Computed values

crystal; symmetry; case; functional; remark; electron effective mass [m₀]
CSe2; P4_2/mnm; -; r²SCAN+D3(BJ); doubtful; 1.13
Na2BiSbO4; C2; -; HSE06; -; 0.38
YbOCl; R-3m; -1% uniaxial strain along [11-20]; rev-vdW-DF2; -; 1.29
Na3LaCl6; R3; -; HSE06; -; 2.51
Mg2SnO4; C2/m; -0.75% uniaxial strain along [100]; MVS; -; 0.33
C12H12S4; P2_1/c; at 4 GPa; TASK; -; 4.57
PbZnSe2; Pmc2_1; -; PBEsol; -; 0.47
RbLi2BiCl6; R-3; -; PBEsol; -; 0.95
GaSeBr7; Pc; -; rev-vdW-DF2; -; 1.59
WSe2; P-6m2; -; rev-vdW-DF2; -; 0.51
KMgSbBr2Cl4; C2; -; PBEsol; doubtful; 1.12
PTeF3; Pmn21; at 8 GPa; AK13; doubtful; 1.95
Cs2CoH4; I4/mmm; -; PBEsol; -; 2.09
Na3TaF8; C2/c; -; PBEsol; doubtful; 6.81
C2As2F12N2Te4; P2_1/c; -; MS0; doubtful; 3.91
ZnHg2S2Se; C2; -; AK13; doubtful; 0.48